Calculated properties

We ran r2SCANh on Pd_Cu in beta-CuCNS in P63mc, hexagonal (1 in 8) (remark: doubtful) and found that its total magnetization of the cell is 0.000 Bohr magnetons and its largest local spin magnetic moment μ_spin is 0.000 Bohr magnetons.

When Mg substituting for Al (site 1 of 4) in Al7P6As in Imm2 (1 in 14) is calculated with r²SCAN (remark: doubtful: the moment doesn't fit the electron count, so bands are partly filled on this k-mesh), the total magnetization of the cell is 0.630 Bohr magnetons and the largest local spin magnetic moment μ_spin is 0.096 Bohr magnetons.

When a neutral At interstitial in Tl3OAt in P63/mmc (30-atom cell) is calculated with GGA-PBEsol, the total magnetization of the cell is 0.995 Bohr magnetons and the largest local spin magnetic moment μ_spin is 0.224 Bohr magnetons.

We ran mBEEF on neutral H_i in BaIrSbO6 in P312, trigonal (27-atom cell) and found that its total magnetization of the cell is 5 Bohr magnetons and its largest local spin magnetic moment μ_spin is 1.098 Bohr magnetons.

We ran LDA on Ta_In (site 2 of 2) in gamma-indium(II) selenide in R3m, rhombohedral (1 in 14) and found that its total magnetization of the cell is 1.998 Bohr magnetons and its largest local spin magnetic moment μ_spin is 0.980 Bohr magnetons.

We ran r²SCAN on Pt_Cd in CdIn2O4 (cadmium indium oxide) in I41/amd, tetragonal (1 in 4) (remark: doubtful: the run may have ended in a false, metastable or unconverged electronic or spin state) and found that its total magnetization of the cell is 2.074 Bohr magnetons and its largest local spin magnetic moment μ_spin is 1.252 Bohr magnetons.

We ran r²SCAN on As substituting for O (next to 1 Co) in Sr4TiCoO8 in Cmmm (1 in 16) and found that its total magnetization of the cell is 5 Bohr magnetons and its largest local spin magnetic moment μ_spin is 2.895 Bohr magnetons.

When neutral V_In in Sc2InAlN4 in P4/mmm, tetragonal (32-atom cell) is calculated with LDA (remark: doubtful), the total magnetization of the cell is 0.301 Bohr magnetons and the largest local spin magnetic moment μ_spin is 0.049 Bohr magnetons.

We ran r²SCAN on P_S in CuAlSSe in I212121, orthorhombic (1 in 8) and found that its total magnetization of the cell is 1 Bohr magnetons and its largest local spin magnetic moment μ_spin is 0.172 Bohr magnetons.

When neutral As_i in K3NaCu2As2 in Pm, monoclinic (32-atom cell) is calculated with GGA-PBEsol (remark: doubtful), the total magnetization of the cell is 0.500 Bohr magnetons and the largest local spin magnetic moment μ_spin is 0.085 Bohr magnetons.

When neutral V_As in In3GaP3As in P3m1, trigonal (32-atom cell) is calculated with MS0 (remark: doubtful: the moment doesn't fit the electron count, so bands are partly filled on this k-mesh), the total magnetization of the cell is 0.550 Bohr magnetons and the largest local spin magnetic moment μ_spin is 0.052 Bohr magnetons.

We ran GGA-PBEsol on Zn_Tl (site 1 of 2) in KNaTl2O2 in Cm, monoclinic (1 in 12) (remark: doubtful) and found that its total magnetization of the cell is 0.258 Bohr magnetons and its largest local spin magnetic moment μ_spin is 0.007 Bohr magnetons.

When S substituting for O in Ba2LaRuO6 in R-3 (1 in 18) is calculated with r2SCAN+rVV10 (remark: not the ground state), the total magnetization of the cell is 9 Bohr magnetons and the largest local spin magnetic moment μ_spin is 1.795 Bohr magnetons.

We ran GGA-PBEsol on neutral V_Br in RbKBrI in P4/mmm, tetragonal (32-atom cell) (remark: doubtful: the moment doesn't fit the electron count, so bands are partly filled on this k-mesh) and found that its total magnetization of the cell is 0.758 Bohr magnetons and its largest local spin magnetic moment μ_spin is 0.007 Bohr magnetons.

We ran GGA-PBEsol on Se_Br (2-fold site) in RbLaTl2Br6 in R3, rhombohedral (16.7% Se) and found that its total magnetization of the cell is 0.962 Bohr magnetons and its largest local spin magnetic moment μ_spin is 0.245 Bohr magnetons.

When neutral V_Mg in BaMgPF in P4/nmm, tetragonal (64-atom cell) is calculated with MS0, the total magnetization of the cell is 2 Bohr magnetons and the largest local spin magnetic moment μ_spin is 0.179 Bohr magnetons.

When Ta_Ni in Ba3NiO4 in R-3c, rhombohedral (1 in 4) is calculated with mBEEF, the total magnetization of the cell is 5 Bohr magnetons and the largest local spin magnetic moment μ_spin is 1.370 Bohr magnetons.

When Co_Zn (site 2 of 5) in ZnS (zinc monosulfide) in Cm, monoclinic (1 in 15) is calculated with r²SCAN, the total magnetization of the cell is 3 Bohr magnetons and the largest local spin magnetic moment μ_spin is 2.426 Bohr magnetons.

We ran GGA-PBEsol on Re_In in w-indium mononitride (1 in 24) (remark: doubtful: the moment doesn't fit the electron count, so bands are partly filled on this k-mesh) and found that its total magnetization of the cell is 1.507 Bohr magnetons and its largest local spin magnetic moment μ_spin is 0.640 Bohr magnetons.

We ran r²SCAN on neutral P_Ga (site 7 of 8) in Ga4PAs3 in P3m1, trigonal (48-atom cell) and found that its total magnetization of the cell is 0.000 Bohr magnetons and its largest local spin magnetic moment μ_spin is 0.000 Bohr magnetons.

When Ba_Cs (site 1 of 2) in Cs3RhF6 in R-3, rhombohedral (1 in 9) is calculated with WC, the total magnetization of the cell is 1 Bohr magnetons and the largest local spin magnetic moment μ_spin is 0.384 Bohr magnetons.

When a neutral Cu interstitial in MnSn4Te5 in I4 (30-atom cell) is calculated with LDA (remark: not the ground state; doubtful: the moment doesn't fit the electron count, so bands are partly filled on this k-mesh), the total magnetization of the cell is 14.83 Bohr magnetons and the largest local spin magnetic moment μ_spin is 4.576 Bohr magnetons.

When a neutral P vacancy (site 4 of 4) in In6AlP7 in Cm (28-atom cell) is calculated with AM05 (remark: doubtful: the moment doesn't fit the electron count, so bands are partly filled on this k-mesh), the total magnetization of the cell is 0.852 Bohr magnetons and the largest local spin magnetic moment μ_spin is 0.207 Bohr magnetons.

We ran LDA on neutral In_As (site 3 of 6) in In6GaNAs6 in Cm, monoclinic (42-atom cell) (remark: doubtful) and found that its total magnetization of the cell is 0.443 Bohr magnetons and its largest local spin magnetic moment μ_spin is 0.109 Bohr magnetons.

We ran GGA-PBEsol on neutral V_Ca in CaIn2O4 (calcium indium oxide) in Cmcm, orthorhombic (28-atom cell) and found that its total magnetization of the cell is 2 Bohr magnetons and its largest local spin magnetic moment μ_spin is 0.521 Bohr magnetons.

We ran AM05 on Cd substituting for Na in NaGaCl4 in P212121 (1 in 4) (remark: doubtful) and found that its total magnetization of the cell is 0.500 Bohr magnetons and its largest local spin magnetic moment μ_spin is 0.311 Bohr magnetons.

We ran LDA on neutral V_I (site 3 of 4) in I (elemental iodine) in C2, monoclinic (24-atom cell) (remark: doubtful: the moment doesn't fit the electron count, so bands are partly filled on this k-mesh) and found that its total magnetization of the cell is 0.853 Bohr magnetons and its largest local spin magnetic moment μ_spin is 0.146 Bohr magnetons.

When a neutral Mg vacancy (next to 2 Ga and 10 Mg) in Mg14CrGa in P-6m2 (32-atom cell) is calculated with r²SCAN (remark: doubtful), the total magnetization of the cell is 8.176 Bohr magnetons.

We ran vdW-DF2 on Fe_Ti in half-Heusler TiPtGe in F-43m, cubic (1 in 8) and found that its total magnetization of the cell is 4 Bohr magnetons and its largest local spin magnetic moment μ_spin is 3.156 Bohr magnetons.

We ran r²SCAN on Ir substituting for Si in SrSiO3 in Pm-3m (25% Ir) and found that its total magnetization of the cell is 1 Bohr magnetons and its largest local spin magnetic moment μ_spin is 0.432 Bohr magnetons.

We ran GGA-PBEsol on Mo_Nb in NbV2Al in Fm-3m, cubic (1 in 8) (remark: doubtful) and found that its total magnetization of the cell is 0.001 Bohr magnetons and its largest local spin magnetic moment μ_spin is 1.327 Bohr magnetons.

We ran AM05 on a neutral vanadium-on-lanthanum antisite in La2ZnVO6 in R-3, rhombohedral (30-atom cell) and found that its total magnetization of the cell is 5 Bohr magnetons and its largest local spin magnetic moment μ_spin is 1.934 Bohr magnetons.